Simulation summary

| formula | space group | method | remark | net moment [μB per atom] |
|---|---|---|---|---|
| HoBeGe | P6_3/mmc, #194 | r2SCAN meta-GGA | 4f moments left out | 0.00 |
| In4GaTe5 | Cm, #8 | r2SCAN+rVV10 | - | 0.00 |
| ScInI6 | Pnnm, #58 | r2SCAN meta-GGA | - | 0.00 |
| In4Se3S3 | I-4m2 | r2SCAN+rVV10 | - | 0.00 |
| tantalum dioxyfluoride | Imma, #74 | r2SCAN+rVV10 | - | 0.00 |
| RbZn3GaS5 | C2/c, #15 | r2SCANh | - | 0.00 |
| RbKLa2S4 | Pnma | r2SCAN+rVV10 | - | 0.00 |
| TlAgMgCdSe4 | P3m1, #156 | r2SCAN meta-GGA | - | 0.00 |
| NaMg2Nb3WRu | P4/nmm, #129 | r2SCAN meta-GGA | - | 0.00 |
| TiGeO3 | R-3, #148 | r2SCAN+U+rVV10 | - | 0.00 |
| Ca3Y2O6 | P-3m1, #164 | r2SCAN meta-GGA | - | 0.00 |
| Na3GeTeSe2 | P21/c | r2SCAN+rVV10 | - | 0.00 |